DFT results

According to MGGAC, ordered Mo0.5W0.5N in P-6m2 (superlattice period 2 + 2) has a density of states within about 0.4 eV of the Fermi level of 0.545 states/eV per atom.